1. wurtzite GaN (P6₃mc, hexagonal), Va(N)–B(Ga), charge state +1, C_3v symmetry: PBEsol at r2SCAN's lattice mean distance from B to 3 N neighbours (for the defect's B) 1.531 Å